Formula	Space group	System	Theory	Remark	Result
amorphous Al2O3 with 7.2 OH per nm²	-	MoO2Cl2 adsorbed on a full inhibitor layer of butyl(dimethylamino)dimethylsilane (bound by SiMe2(nBu)(NMe2) + H* → SiC6H15* + C2H7N; 2.7 per nm²), less one molecule per cell,, 1.11 nm² cell, gas at 10 Pa	transition-state theory on optB88-vdW//r2SCAN+rVV10	not checked against measurements; one patch of a glass that a learned potential made; the reference layer relaxed to a lower form; the slab has a lower form; with estimated vibrations	log10 θ_mol,eq (fractional, non-reactive) at 400 °C -6.9
solid Ga(hfac)(Me)2	-	hypothetical molecular crystal isostructural with the In analogue, space group I41/a, 8 f.u. per primitive cell, ordered approximation to a disordered crystal	r2SCAN-D4//rev-vdW-DF2	the same calculation in rev-vdW-DF2 missed its lab check on differences between like compounds	sublimation energy at 0 K without ZPE 70.2 kJ/mol; subl. enthalpy (298 K, ΔE_static − 2RT approximation) 65.3 kJ/mol; D4 dispersion correction to the static sublimation energy 43.8 kJ/mol
clean (100) surface of silicon with p(2×2) ordering of buckled dimers	-	surface Si atom (bonded to 3 Si, and to Si of the adsorbate; 0.3 Å below the adsorbate-free surface's top heavy atom) beside reacted SiH2Cl2 (split into ClH2Si (on Si) and Cl (on Si)), coverage = 0.85/nm2	PBEsol ΔSCF on r2SCAN+rVV10 geometries	its lab check passed, but had no case like this; other products may be lower	BE(Si 2p3/2) relative to E_vac of the surface prior to adsorption (single-line experimental calibration) 104.50 eV; Si 2p3/2 chemical shift referenced to the substrate's own Si 2p3/2 line 0.16 eV
surface reaction CH₂C(O)CHC(C)O_ads → CH₂C(O)CHCC_ads + O_ads on single-crystal Ru(101̄1)	-	-	r2SCAN+rVV10//rev-vdW-DF2	the same calculation in rev-vdW-DF2 missed its lab check	barrier height from the adsorbed reactant to the transition state 1.10 eV
surface reaction CH₃CHCH₂_ads → CH₃CHCH_ads + H_ads on single-crystal Mo(321)	-	-	harmonic transition-state theory on rev-vdW-DF2	this method missed its lab check on barriers	lg(k_fwd/s⁻¹) at 200 °C 7.2; lg(k_fwd/s⁻¹) at 300 °C 8.2; lg(k_fwd/s⁻¹) at 400 °C 9.0; log10 of the reverse rate coefficient in s⁻¹ per surface site at 300 °C, for unit coverages of the reacting species 3.3; common logarithm of the reaction probability per molecule striking the surface from the gas at 300 °C 0.0
BeSe	#216	1/2[110](001) slip, d = 1.29 Å between the atomic planes on either side of the cut	r²SCAN	-	magnitude of the slip displacement vector 3.651 angstrom
amorphous SiO2 with 4.1 OH per nm²	-	reaction O-[C4H12NSi]* + MoF6 → O-MoF5* + [C4H12NSi]F at a full inhibitor layer of bis(dimethylamino)dimethylsilane (bound by SiMe2(NMe2)2 + H* → SiC4H12N* + C2H7N; 2.1 per nm²), less one molecule per cell,, 1.45 nm² cell, gas at 10 Pa	transition-state theory on optB88-vdW//r2SCAN+rVV10	not checked against measurements; its electronic state is in doubt; one patch of a glass that a learned potential made; the reference layer relaxed to a lower form; the slab has a lower form; with estimated vibrations	decadic logarithm of the rate coefficient in s⁻¹ for reaction out of the adsorbed state at 400 °C -3.4
wurtzite BeO	#186	arsenic dopant on an oxygen site (As_O), charge state -1, free-carrier scattering neglected, defect concentration 1 × 10²⁰ cm⁻³	HSE06 (partly with r2SCAN force constants) + T-matrix and Boltzmann transport	the same calculation in r2SCAN missed its lab check on dopants that give free carriers; the defect's scattering is probably a little low; the change in the bonds probably reaches beyond the atoms calculated	phonon thermal conductivity normal to the c-axis at 300 K 137 W/m·K; c-axis lattice thermal conductivity κL at 300 K 147 W/m·K
pair of neutral Ne and Sc atoms in vacuum	-	lowest electronic state found, relative to the separated-atom limit	scalar-relativistic LDA	not checked against measurements	interaction energy at a separation of 0.4 Å 959.0 eV; interaction energy at a separation of 0.45 Å 705.5 eV; interaction energy at a separation of 0.5 Å 514.1 eV; interaction energy at a separation of 0.6 Å 280.7 eV; interaction energy at a separation of 0.7 Å 163.7 eV; interaction energy at a separation of 0.8 Å 102.3 eV
amorphous InGaZnO4	-	Ga atom (bonded to 4 O; 3.46 Å from the defect) at an O vacancy holding one H (charge +1; as H on metal; the missing O was bonded to 1 Ga and 2 Zn; nearest metals Zn at 1.8 Å, Zn at 2.6 Å, Ga at 3.5 Å, Zn at 3.6 Å and Zn at 3.6 Å)	HSE06 on r2SCAN geometries	such values missed their lab check; a learned potential made the glass; includes a lasting rearrangement of the glass	⁷¹Ga quadrupole coupling constant (C_Q) 8.4 MHz
Rh(CO)⁻ formation through loss of neutral PH₃ in DEA to gaseous Rh(CO)(PH₃)	-	-	ωB97M-V//ωB97X-D3(BJ)	not checked against measurements; unsure, as CCSD(T) disagrees	thermodynamic threshold (T = 0 K) 0.47 eV
gaseous AlHCl2	-	name: dichlorohydridoaluminium	PBE0-D3(BJ)//ωB97X-D3(BJ)	-	VIE 11.48 eV; adiabatic IE 10.93 eV